DFT results

- LuTiN2 in R-3m: r2SCAN in-plane ρ0 × λ (⊥ c) 11.09 10⁻¹⁶ Ω m², ρ0λ along c 9.794 10⁻¹⁶ Ω m²
- SnGe7Pb4 in P3m1: PET-MAD-S 1.6 (machine-learned potential) bulk modulus B0 47 GPa
- tetragonal AgCu2Al4 in I4/mmm, #139: MACE-MPA-0 (machine-learned potential) (remark: without LO-TO splitting) ω_max(Γ) 342 cm⁻¹
- tetragonal K4TlF5 in I4, #79: PET-MAD-S 1.6 (machine-learned potential) Voigt–Reuss–Hill shear modulus 17.51 GPa, Young's modulus E in the Hill approximation 44.85 GPa, elastic stiffness coefficient c11 65.70 GPa, elastic stiffness coefficient c12 19.45 GPa, elastic stiffness coefficient c13 17.43 GPa, elastic stiffness coefficient c33 67.11 GPa